We ran PET-MAD-S 1.6 (machine-learned potential) on ScInAuAl (No. 47) and found that its formation energy is -0.51 eV/atom.